First-principles data

Within DFT-r2SCAN, ZnAlAsS (R3m) is found to have a V/N of 21.3 Å3/atom.
Within DFT-r2SCAN, Ca3PbS4 (P2_1/m) is found to have a V/N of 24.1 Å3/atom.
LiSn2F9 (P-3c1) was studied in DFT-r2SCAN, where its V/N equals 12.9 Å3/atom.
Li10SrLa4Al4SiO20 (Cm) was studied in PBE0, where its V/N equals 11.2 Å3/atom.